Calculations on AgZnCdAlS4 in I-4 with DFT-LDA yield an AgZn2AlS4–AgCd2AlS4 mixing energy (I-42m endmembers as reference) of -2.175 meV per atom, a hole effective mass (harmonic mean over directions) of 0.501 m_e, a Voigt–Reuss–Hill shear modulus of 22.85 GPa, a Hill-averaged Young's modulus of 62.49 GPa, a frequency of the highest optical mode at Γ in the computed cell of 440.7 cm-1 and a polycrystalline Poisson's ratio ν (Hill average) of 0.368.